{"formula": "6R-TaSe₂", "case": "Sn substitutional on Se (site 4 of 4), dopant: Sn, 25%", "xc": "rVV10", "average DOS within approximately ±0.4 eV of the Fermi level [states/eV per atom]": 0.534}
{"formula": "RhSbO4", "sg": "P21/c", "case": "(010) surface, 4.6 Å film", "xc": "r2SCAN", "ionisation energy [eV]": 7.51}
{"formula": "Sr₂Nb₂O₇", "sg": "Cmcm, no. 63", "xc": "r2SCAN", "calculated density [g/cm3]": 5.095, "mean distance to the closest neighbouring atom [Å]": 2.043, "cell length a [Å]": 3.969, "b-axis lattice constant [Å]": 27.20, "c-axis length [Å]": 5.711, "Nb–neighbour distance averaged over the 6 closest atoms [Å]": 1.999, "experiment": "Sr2Nb2O7 (Cmc21): density 5.1 g/cm³ (X-ray density)"}
{"formula": "Ni₃In₂", "sg": "P6₃/mmc, no. 194", "xc": "r2SCAN", "atomic volume [Å3/atom]": 15.1}